DFT results

## SrAl2Br8 (P2/c, no. 13)
r2SCAN+rVV10 results
electron effective mass along [001]: 0.33 m_e
m_e* along b: 0.40 m_e
electron effective mass perpendicular to the bc plane: 0.79 m_e

## NaLiAg2Cl4 (Pmn21)
r2SCAN+rVV10 results
electron effective mass along [001]: 0.32 m_e
m_e* along b: 0.32 m_e
electron m* (∥ a): 0.33 m_e

## NASICON-type NaSn2(PO4)3 (R-3c, no. 167)
DFT (r2SCAN) results
in-plane (ab) electron effective mass: 0.47 m_e
electron effective mass along [001]: 0.50 m_e

## Cs2Np2ZrSe6 (C2/m)
r2SCAN+rVV10 results
m_e* along b: 0.21 m_e
electron effective mass perpendicular to the bc plane: 0.72 m_e
electron effective mass along [001]: 1.6 m_e

## ordered Mg0.5Hg0.5Se (P-4m2, no. 115)
r2SCAN+rVV10 results
in-plane (ab) electron effective mass: 0.12 m_e
electron effective mass along [001]: 0.15 m_e

## SrCuCrSe3 (P21/m)
DFT (r2SCAN) results
m_e* along b: 0.97 m_e
electron mass 3° off the c-axis: 4.6 m_e
effective mass of conduction electrons along a direction inclined 3° to the reciprocal lattice vector a*: 33 m_e

## ZnSnSi2O6 (C2/c)
DFT (r2SCAN) results
electron mass 19° off the c-axis: 0.91 m_e
effective mass of conduction electrons along a direction inclined 19° to the reciprocal lattice vector a*: 2.1 m_e
m_e* along b: 2.1 m_e

## AgTeO2F (P21/m, no. 11)
r2SCAN+rVV10 results
electron effective mass at 18° from [101]: 0.50 m_e
electron effective mass at 4° from [10−1]: 0.64 m_e
m_e* along b: 0.94 m_e

## Ra2ZnN2 (I4/mmm)
DFT (r2SCAN) results
in-plane (ab) electron effective mass: 0.84 m_e
electron effective mass along [001]: 0.32 m_e

## CsBi2Br7 (P-1)
r2SCAN+rVV10 results
electron effective mass at 15° from [10−1]: 0.87 m_e
electron effective mass at 24° from [101]: 1.9 m_e
effective mass of electrons (14° from the normal to the a–c plane): 5.6 m_e

## NaNdS2 (R-3m, no. 166)
DFT (r2SCAN) results
in-plane (ab) electron effective mass: 0.50 m_e
electron effective mass along [001]: 0.68 m_e

## LaMgCuP2 (P3m1, no. 156)
DFT (r2SCAN) results
in-plane (ab) electron effective mass: 0.57 m_e
electron effective mass along [001]: 0.66 m_e